a-InGaZnO₄ (cooling rate 3 K/ps), O atom (bonded to 2 In and 1 Ga; 3.77 Å from the defect) at interstitial H (charge -1; as H on metal; nearest metals Zn at 1.8 Å, In at 2.0 Å, Zn at 2.1 Å, Ga at 3.1 Å and Ga at 3.4 Å) by DFT (r2SCAN) (remark: not checked against measurements; a learned potential made the glass; usually not the lowest form at this charge; includes a lasting rearrangement of the glass; without the cell's charged background, about 0.2 eV higher per unit of positive charge; with the core hole its sign may differ) → O 1s binding energy shift in the initial-state approximation, relative to the O mean in the pristine film -0.20 eV, initial-state O 1s core-level binding energy shift relative to the same atom in the defect-free structure -0.01 eV
amorphous indium gallium zinc oxide with an atomic ratio of In:Ga:Zn = 2:1:2, O atom (bonded to 1 In and 2 Zn; to 1 In and 3 Zn without the defect; 2.51 Å from the defect) at an O vacancy holding one H (charge +1; as H on metal; the missing O was bonded to 3 In and 1 Zn; nearest metals Zn at 1.8 Å, In at 2.2 Å, In at 2.4 Å, In at 2.6 Å and In at 3.2 Å) by DFT (r2SCAN) (remark: not checked against measurements; a learned potential made the glass; without the cell's charged background, about 0.2 eV higher per unit of positive charge; with the core hole its sign may differ) → O 1s binding energy shift in the initial-state approximation, relative to the O mean in the pristine film -0.08 eV, initial-state O 1s core-level binding energy shift relative to the same atom in the defect-free structure 0.17 eV
amorphous indium gallium zinc oxide with an atomic ratio of In:Ga:Zn = 2:1:1, O atom (neighbours Ga at 1.86 Å (which has 4 O), Ga at 1.92 Å (4 O), In at 2.12 Å (6 O), In at 2.62 Å (6 O); 2.42 Å from the defect) at interstitial H (charge -1; as H on metal; nearest metals Ga at 1.9 Å, In at 2.0 Å, Zn at 2.5 Å, In at 3.0 Å and In at 3.1 Å) by DFT (r2SCAN) (remark: not checked against measurements; a learned potential made the glass; usually not the lowest form at this charge; without the cell's charged background, about 0.2 eV higher per unit of positive charge; with the core hole its sign may differ) → O 1s binding energy shift in the initial-state approximation, relative to the O mean in the pristine film 0.18 eV, initial-state O 1s core-level binding energy shift relative to the same atom in the defect-free structure -0.57 eV